crystal  symmetry  functional  E_form [eV per atom]
Hg2RaP2  P-3m1  r²SCAN  -0.4
MnPd9Au2  P4/mmm  LDA  -0.1